{"formula": "CaHgO2", "sg": "P6_3/mmc, hexagonal", "case": "(11-20) surface plane, thickness t = 7.1 Å", "xc": "r2SCAN+D3(BJ)-ATM", "IP [eV]": 4.97}
{"formula": "La5Si2Te", "sg": "Fmmm, orthorhombic", "case": "neutral missing lanthanum atom (VLa) (site 2 of 3), 32-atom supercell, elemental reference states", "xc": "DFT (LDA)", "remark": "doubtful: it includes the strain energy of another functional's geometry", "defect formation energy [eV]": 1.54}
{"formula": "Co2AsTe2", "case": "Al substituting for As in a sheet, 1 in 7", "xc": "PBEsol+DMFT", "largest paramagnetic-state d-shell local moment at long times [μB]": 0.116, "highest instantaneous on-site magnetic moment of the d electrons [μB]": 1.366}
{"formula": "Ag4Zn2Sn2S2Te5I", "sg": "P1", "case": "middle pair", "xc": "DFT-PBEsol", "remark": "doubtful", "binding energy E_b of the defect pair (negative for attraction) [eV]": -0.162}
{"formula": "La3Y2Se6", "sg": "C2/m", "case": "Te substituting for Se (next to 3 Y), 1 in 18", "xc": "rVV10", "remark": "doubtful: it relaxed to a cell whose proportions differ from the given one's by over 8%", "substitution energy E_sub [eV]": 0.81}
{"formula": "BaIn3Bi2", "sg": "C2/m", "case": "(110) surface, 10.6 Å film", "xc": "DFT-r2SCAN", "WF [eV]": 3.51}
{"formula": "ilmenite-type calcium stannate", "case": "(11-20) surface plane, thickness t = 5.5 Å", "xc": "r2SCAN+rVV10", "γ_surf [J/m^2]": 1.42}
{"formula": "delafossite LaCuO2", "sg": "R-3m", "case": "Rh substituting for Cu, 1 in 8", "xc": "DFT-r2SCAN", "total spin magnetic moment of the cell [μB]": 2, "largest atomic spin magnetic moment [μB]": 1.585}
{"formula": "ScIn3Ga2Al4N10", "sg": "C2, monoclinic", "xc": "MS0", "average electron effective mass [m_0]": 0.25}
{"formula": "ordered GaSe0.5S0.5", "case": "nanosheet", "xc": "DFT (LDA)", "calculated widest band gap in the vicinity of the Fermi level [eV]": 1.943, "calculated HOMO-LUMO energy gap ΔE_HL [eV]": 1.943}
{"formula": "Y2ScCu3", "sg": "P4/mmm", "case": "neutral Y vacancy, 24-atom cell, from the pure elements", "xc": "DFT-r2SCAN", "remark": "doubtful", "defect formation energy [eV]": 2.11}
{"formula": "YScCSe", "sg": "P6_3mc, hexagonal", "case": "(11-20) surface plane, thickness t = 7.2 Å", "xc": "DFT-PBEsol", "electron affinity [eV]": 2.90}